First-principles data

BeZnSe2(110) surface in I-42d, no. 122, 5.8 Å film
functional: HSE06@PBE
calculated smallest valence-to-conduction band gap at the same k-point: 3.179 eV